Sc5Cu4Al (P4/mmm), +4.5% uniaxial strain along [100] by HSE06 => density of states N(E) averaged over approximately EF ± 0.2 eV 0.545 states/eV per atom, strain energy per atom 8.543 meV/atom, uniaxial stress (+ tensile, − compressive) 3.135 GPa